Calculated properties

compound; space group; theory; result
Lu3Gd5O12; No. 24; DFT-r2SCAN; "lutetium 4f occupation number per atom 14; centroid of the occupied Lu 4f PDOS (E_VBM = 0) -1.68 eV; oxygen 2p occupation number per atom 4.9; centroid of the occupied O 2p PDOS (E_VBM = 0) -1.78 eV"
TiCu3Zn4; P4/mmm; DFT-r2SCAN; "titanium 3d occupation number per atom 3.4; occupied Ti 3d band centre relative to E_F -1.41 eV; copper 3d occupation number per atom 9.8; occupied Cu 3d band centre relative to E_F -3.26 eV; zinc 3d occupation number per atom 10; occupied Zn 3d band centre relative to E_F -7.53 eV"
BiLi4Cs2As; No. 25; r2SCAN+rVV10; "cesium 5p occupation number per atom 6.0; centroid of the occupied Cs 5p PDOS (E_VBM = 0) -10.01 eV; bismuth 6s occupation number per atom 1.7; centroid of the occupied Bi 6s PDOS (E_VBM = 0) -9.82 eV; bismuth 6p occupation number per atom 4.9; centroid of the occupied Bi 6p PDOS (E_VBM = 0) -1.25 eV"
FeHfSi2; No. 62; DFT-r2SCAN; "hafnium 5d occupation number per atom 3.3; occupied Hf 5d band centre relative to E_F -3.23 eV; iron 3d occupation number per atom 7.1; occupied Fe 3d band centre relative to E_F -1.91 eV; silicon 3p occupation number per atom 2.8; occupied Si 3p band centre relative to E_F -4.29 eV"
Sn3Zn2Ba2; No. 63; DFT-r2SCAN; "tin 5p occupation number per atom 3.6; occupied Sn 5p band centre relative to E_F -2.24 eV"
TaAuZn2; P4mm; DFT-r2SCAN; "tantalum 5d occupation number per atom 4.4; occupied Ta 5d band centre relative to E_F -2.30 eV; gold 5d occupation number per atom 9.6; occupied Au 5d band centre relative to E_F -5.33 eV; zinc 3d occupation number per atom 10; occupied Zn 3d band centre relative to E_F -7.86 eV"
UGeTe4; No. 36; r2SCAN+rVV10; "uranium 6d occupation number per atom 2.7; uranium 5f occupation number per atom 2.9; centroid of the occupied U 5f PDOS (E_VBM = 0) -0.59 eV; germanium 4s occupation number per atom 1.6; centroid of the occupied Ge 4s PDOS (E_VBM = 0) -7.89 eV; germanium 4p occupation number per atom 2.3"
PtNiBa2O6; No. 225; r2SCAN+U; "barium 5p occupation number per atom 5.9; occupied Ba 5p band centre relative to E_F -10.68 eV; nickel 3d occupation number per atom 8.1; occupied Ni 3d band centre relative to E_F -3.73 eV; platinum 5d occupation number per atom 7.2; occupied Pt 5d band centre relative to E_F -5.33 eV"
AmMn2Eu3O8; No. 38; r2SCAN+U; "europium 5d occupation number per atom 1.0; occupied Eu 5d band centre relative to E_F -4.16 eV; europium 4f occupation number per atom 6.6; occupied Eu 4f band centre relative to E_F -0.51 eV; manganese 3d occupation number per atom 5.0; occupied Mn 3d band centre relative to E_F -4.39 eV"
NiRhF6; Fm-3m; r2SCAN+U; "nickel 3d occupation number per atom 8.1; centroid of the occupied Ni 3d PDOS (E_VBM = 0) -2.96 eV; rhodium 4d occupation number per atom 6.6; centroid of the occupied Rh 4d PDOS (E_VBM = 0) -3.38 eV; fluorine 2p occupation number per atom 5.6; centroid of the occupied F 2p PDOS (E_VBM = 0) -3.88 eV"
K2Zn3Se4O12; No. 15; DFT-r2SCAN; "potassium 3p occupation number per atom 6.0; centroid of the occupied K 3p PDOS (E_VBM = 0) -11.33 eV; zinc 3d occupation number per atom 9.9; centroid of the occupied Zn 3d PDOS (E_VBM = 0) -4.29 eV; selenium 4p occupation number per atom 2.1; centroid of the occupied Se 4p PDOS (E_VBM = 0) -4.67 eV"
WNbB; No. 63; DFT-r2SCAN; "niobium 4d occupation number per atom 4.2; occupied Nb 4d band centre relative to E_F -3.27 eV; tungsten 5d occupation number per atom 4.8; occupied W 5d band centre relative to E_F -2.85 eV; boron 2p occupation number per atom 2.5; occupied B 2p band centre relative to E_F -4.50 eV"
Y2IrPtIn4; Amm2; DFT-r2SCAN; "yttrium 4d occupation number per atom 2.0; occupied Y 4d band centre relative to E_F -2.49 eV; iridium 5d occupation number per atom 8.1; occupied Ir 5d band centre relative to E_F -2.39 eV; platinum 5d occupation number per atom 9.0; occupied Pt 5d band centre relative to E_F -3.52 eV"
TiV5Mn4; P4/mmm; DFT-r2SCAN; "titanium 3d occupation number per atom 3.0; occupied Ti 3d band centre relative to E_F -1.33 eV; vanadium 3d occupation number per atom 3.9; occupied V 3d band centre relative to E_F -1.77 eV; manganese 3d occupation number per atom 5.8; occupied Mn 3d band centre relative to E_F -2.41 eV"
Sc6PS5; No. 12; DFT-r2SCAN; "scandium 3d occupation number per atom 1.9; occupied Sc 3d band centre relative to E_F -3.60 eV; phosphorus 3p occupation number per atom 4.0; occupied P 3p band centre relative to E_F -3.87 eV; sulfur 3p occupation number per atom 4.8; occupied S 3p band centre relative to E_F -5.50 eV"
YSc5; R32; DFT-r2SCAN; "yttrium 4d occupation number per atom 2.4; occupied Y 4d band centre relative to E_F -1.14 eV; scandium 3d occupation number per atom 1.8; occupied Sc 3d band centre relative to E_F -0.93 eV"